H|Ge1Si1|Cl at −1.5% strain with 16.5×10¹² holes per cm² by r2SCAN -> band gap change due to the Stark effect 43 meV
H|Si3|CH3 at +2% strain with 15×10¹² holes per cm² by VASP (PBE, rigid bands) -> band gap change due to the Stark effect -26 meV, VG -1.51 V, SiO₂-equivalent thickness of the total gate capacitance 1.75 nm
CN–Ge2–H film compressed by 1.7% with a 2D electron density of 25×10¹²/cm² by r2SCAN -> band gap change due to the Stark effect 10 meV, VG -0.944 V, SiO₂-equivalent thickness of the total gate capacitance 1.83 nm
H|Si2Ge1|NC at +1% strain with 24.5×10¹² holes per cm² by Quantum ESPRESSO (PBE, charged gate) -> band gap change due to the Stark effect -98 meV